BeBiB3O7 [Pc], (100)-oriented surface by DFT-r2SCAN => surface energy 1.14 J/m²
palmierite-type Nb2Ba3O8 by DFT-r2SCAN => crystal density 5.32 g/cm3, energy relative to the most stable decomposition products 24 meV/atom, atomisation energy per atom 6.37 eV/atom
CuLaOTe [P4/nmm] by DFT-r2SCAN => net magnetization 0.00 Bohr magnetons per atom
Pt8Ce [P-31m], neutral Pt monovacancy (VPt) by DFT-r2SCAN => change in net magnetic moment per vacancy 0.00 μ_B
AlFe2B2 [P4/mbm] by DFT-r2SCAN => crystal density 6.06 g/cm3, energy relative to the most stable decomposition products 22 meV/atom, atomisation energy per atom 5.35 eV/atom, density of states at the Fermi level 0.10 per eV per atom
MgLaSrSbO6 [P21] by DFT-HSE06 => theoretical minimum direct energy gap 5.54 eV
Zn2SiO4-III by DFT-HSE06 => theoretical minimum direct energy gap 4.71 eV [expt.: Zn2SiO4 (willemite, R-3): band gap 5.4 eV]
Hf3N4H2 [R-3m] by DFT-r2SCAN => modulus of rigidity 68 GPa, tensile modulus 164 GPa